First-principles data

compound & method & remark & result \\
\hline
amorphous Nb$_{17.4}$Ti$_{13.1}$O$_{69.6}$ & r²SCAN+rVV10 & a learned potential made the glass; this method failed its lab check; its conductivities tend to be low & Allen–Feldman κ at 100 K 0.446 W/m·K; Allen–Feldman κ at 150 K 0.621 W/m·K; Allen–Feldman κ at 200 K 0.745 W/m·K; Allen–Feldman κ at 250 K 0.834 W/m·K; Allen–Feldman κ at 400 K 0.983 W/m·K; Allen–Feldman κ at 500 K 1.03 W/m·K \\
amorphous germanium-tellurium (35 at.% Ge and 65 at.% Te) & r²SCAN+rVV10 & a learned potential made the glass; this method failed its lab check; its conductivities tend to be low & Allen–Feldman κ at 100 K 0.133 W/m·K; Allen–Feldman κ at 150 K 0.138 W/m·K; Allen–Feldman κ at 200 K 0.140 W/m·K; Allen–Feldman κ at 250 K 0.141 W/m·K; Allen–Feldman κ at 400 K 0.142 W/m·K; Allen–Feldman κ at 500 K 0.142 W/m·K \\
amorphous SiC$_{0.806}$N$_{0.972}$ (density 2.756 g/cm³) & r²SCAN+rVV10 & a learned potential made the glass; this method failed its lab check; its conductivities tend to be low & Allen–Feldman κ at 100 K 0.485 W/m·K; Allen–Feldman κ at 150 K 0.791 W/m·K; Allen–Feldman κ at 200 K 1.03 W/m·K; Allen–Feldman κ at 250 K 1.20 W/m·K; Allen–Feldman κ at 400 K 1.48 W/m·K; Allen–Feldman κ at 500 K 1.57 W/m·K \\
amorphous indium-germanium-selenium (19 at.% In, 47 at.% Ge and 34 at.% Se) & r²SCAN+rVV10 & a learned potential made the glass; this method failed its lab check; its conductivities tend to be low & Allen–Feldman κ at 100 K 0.207 W/m·K; Allen–Feldman κ at 150 K 0.225 W/m·K; Allen–Feldman κ at 200 K 0.232 W/m·K; Allen–Feldman κ at 250 K 0.236 W/m·K; Allen–Feldman κ at 400 K 0.240 W/m·K; Allen–Feldman κ at 500 K 0.241 W/m·K \\
amorphous Zr$_{13}$Ti$_{11.7}$Si$_{8.7}$O$_{66.7}$ & r²SCAN+rVV10 & a learned potential made the glass; this method failed its lab check; its conductivities tend to be low & Allen–Feldman κ at 600 K 1.12 W/m·K \\
amorphous Ga$_{16.1}$Sn$_{15.8}$Zn$_{3.4}$Al$_{2.3}$O$_{62.5}$ & r²SCAN+rVV10 & a learned potential made the glass; this method failed its lab check; its conductivities tend to be low & Allen–Feldman κ at 600 K 0.943 W/m·K \\
amorphous Ti$_{29.3}$Si$_4$O$_{66.7}$ & r²SCAN+rVV10 & a learned potential made the glass; this method failed its lab check; its conductivities tend to be low & Allen–Feldman κ at 100 K 0.517 W/m·K; Allen–Feldman κ at 150 K 0.760 W/m·K; Allen–Feldman κ at 200 K 0.937 W/m·K; Allen–Feldman κ at 250 K 1.06 W/m·K; Allen–Feldman κ at 400 K 1.28 W/m·K; Allen–Feldman κ at 500 K 1.34 W/m·K \\
amorphous Sn$_{25}$In$_{7.1}$Zn$_{3.6}$O$_{64.3}$ & r²SCAN+rVV10 & a learned potential made the glass; this method failed its lab check; its conductivities tend to be low & Allen–Feldman κ at 600 K 0.894 W/m·K \\
amorphous Si$_{31.3}$Ca$_{10.4}$O$_{28.5}$N$_{29.7}$ & r²SCAN+rVV10 & a learned potential made the glass; this method failed its lab check; its conductivities tend to be low & Allen–Feldman κ at 100 K 0.430 W/m·K; Allen–Feldman κ at 150 K 0.633 W/m·K; Allen–Feldman κ at 200 K 0.780 W/m·K; Allen–Feldman κ at 250 K 0.887 W/m·K; Allen–Feldman κ at 400 K 1.08 W/m·K; Allen–Feldman κ at 500 K 1.14 W/m·K \\
amorphous indium-germanium-selenium (12 at.% In, 16 at.% Ge and 72 at.% Se) & r²SCAN+rVV10 & a learned potential made the glass; this method failed its lab check; its conductivities tend to be low & Allen–Feldman κ at 100 K 0.128 W/m·K; Allen–Feldman κ at 150 K 0.135 W/m·K; Allen–Feldman κ at 200 K 0.138 W/m·K; Allen–Feldman κ at 250 K 0.140 W/m·K; Allen–Feldman κ at 400 K 0.142 W/m·K; Allen–Feldman κ at 500 K 0.142 W/m·K \\
amorphous Zr80Hf20 oxide & r²SCAN+rVV10 & a learned potential made the glass; this method failed its lab check; its conductivities tend to be low & Allen–Feldman κ at 100 K 0.474 W/m·K; Allen–Feldman κ at 150 K 0.678 W/m·K; Allen–Feldman κ at 200 K 0.825 W/m·K; Allen–Feldman κ at 250 K 0.927 W/m·K; Allen–Feldman κ at 400 K 1.09 W/m·K; Allen–Feldman κ at 500 K 1.14 W/m·K \\
amorphous Na$_{3.45}$O$_{65.2}$K$_{4.09}$Ba$_{2.31}$Al$_{3.04}$Si$_{0.45}$P$_{21.46}$ & r²SCAN+rVV10 & a learned potential made the glass; this method failed its lab check; its conductivities tend to be low & Allen–Feldman κ at 100 K 0.280 W/m·K; Allen–Feldman κ at 150 K 0.347 W/m·K; Allen–Feldman κ at 200 K 0.395 W/m·K; Allen–Feldman κ at 250 K 0.430 W/m·K; Allen–Feldman κ at 400 K 0.497 W/m·K; Allen–Feldman κ at 500 K 0.524 W/m·K \\
amorphous Hf$_{20}$La$_{7.3}$Ti$_{7.3}$O$_{65.5}$ & r²SCAN+rVV10 & a learned potential made the glass; this method failed its lab check; its conductivities tend to be low & Allen–Feldman κ at 600 K 0.947 W/m·K \\
amorphous arsenic-tellurium-selenium-sulfur (19 at.% As, 13 at.% Te, 37 at.% Se and 31 at.% S) & r²SCAN+rVV10 & a learned potential made the glass; this method failed its lab check; its conductivities tend to be low & Allen–Feldman κ at 100 K 0.130 W/m·K; Allen–Feldman κ at 150 K 0.136 W/m·K; Allen–Feldman κ at 200 K 0.138 W/m·K; Allen–Feldman κ at 250 K 0.139 W/m·K; Allen–Feldman κ at 400 K 0.141 W/m·K; Allen–Feldman κ at 500 K 0.141 W/m·K \\
amorphous Zn$_{23.6}$In$_{15.2}$Mg$_{7.4}$O$_{53.8}$ & r²SCAN+rVV10 & a learned potential made the glass; this method failed its lab check; its conductivities tend to be low & Allen–Feldman κ at 600 K 0.857 W/m·K \\
amorphous Ti$_{29.1}$Bi$_{5.1}$O$_{65.8}$ & r²SCAN+rVV10 & a learned potential made the glass; this method failed its lab check; its conductivities tend to be low & Allen–Feldman κ at 600 K 1.27 W/m·K \\
amorphous Si$_{21.3}$O$_{54.7}$Li$_{24}$ & r²SCAN+rVV10 & a learned potential made the glass; this method failed its lab check; its conductivities tend to be low & Allen–Feldman κ at 600 K 1.24 W/m·K \\
amorphous Ge$_{14.2}$Zr$_{10}$Nb$_{5.8}$Si$_{2.3}$O$_{67.6}$ & r²SCAN+rVV10 & a learned potential made the glass; this method failed its lab check; its conductivities tend to be low & Allen–Feldman κ at 100 K 0.399 W/m·K; Allen–Feldman κ at 150 K 0.536 W/m·K; Allen–Feldman κ at 200 K 0.630 W/m·K; Allen–Feldman κ at 250 K 0.696 W/m·K; Allen–Feldman κ at 400 K 0.808 W/m·K; Allen–Feldman κ at 500 K 0.845 W/m·K \\
amorphous Al$_{31.4}$Zr$_5$Ta$_{1.9}$O$_{61.8}$ & r²SCAN+rVV10 & a learned potential made the glass; this method failed its lab check; its conductivities tend to be low & Allen–Feldman κ at 600 K 1.57 W/m·K \\
amorphous arsenic-tellurium (23 at.% As and 77 at.% Te) & r²SCAN+rVV10 & a learned potential made the glass; this method failed its lab check; its conductivities tend to be low & Allen–Feldman κ at 100 K 0.129 W/m·K; Allen–Feldman κ at 150 K 0.133 W/m·K; Allen–Feldman κ at 200 K 0.135 W/m·K; Allen–Feldman κ at 250 K 0.136 W/m·K; Allen–Feldman κ at 400 K 0.136 W/m·K; Allen–Feldman κ at 500 K 0.137 W/m·K \\
amorphous Bi$_{16.7}$Ta$_{16.7}$O$_{66.7}$ & r²SCAN+rVV10 & a learned potential made the glass; this method failed its lab check; its conductivities tend to be low & Allen–Feldman κ at 100 K 0.295 W/m·K; Allen–Feldman κ at 150 K 0.396 W/m·K; Allen–Feldman κ at 200 K 0.471 W/m·K; Allen–Feldman κ at 250 K 0.526 W/m·K; Allen–Feldman κ at 400 K 0.616 W/m·K; Allen–Feldman κ at 500 K 0.645 W/m·K \\
amorphous Al$_{15.4}$Si$_{11.5}$Mg$_{8.8}$P$_{2.7}$O$_{61.6}$ & r²SCAN+rVV10 & a learned potential made the glass; this method failed its lab check; its conductivities tend to be low & Allen–Feldman κ at 100 K 0.496 W/m·K; Allen–Feldman κ at 150 K 0.736 W/m·K; Allen–Feldman κ at 200 K 0.907 W/m·K; Allen–Feldman κ at 250 K 1.03 W/m·K; Allen–Feldman κ at 400 K 1.23 W/m·K; Allen–Feldman κ at 500 K 1.30 W/m·K \\
amorphous germanium-arsenic-tellurium (32 at.% Ge, 38 at.% As and 30 at.% Te) & r²SCAN+rVV10 & a learned potential made the glass; this method failed its lab check; its conductivities tend to be low & Allen–Feldman κ at 600 K 0.167 W/m·K \\
amorphous Zr$_{24.7}$Hf$_{6.7}$Si$_2$O$_{66.7}$ & r²SCAN+rVV10 & a learned potential made the glass; this method failed its lab check; its conductivities tend to be low & Allen–Feldman κ at 100 K 0.447 W/m·K; Allen–Feldman κ at 150 K 0.637 W/m·K; Allen–Feldman κ at 200 K 0.775 W/m·K; Allen–Feldman κ at 250 K 0.872 W/m·K; Allen–Feldman κ at 400 K 1.02 W/m·K; Allen–Feldman κ at 500 K 1.07 W/m·K \\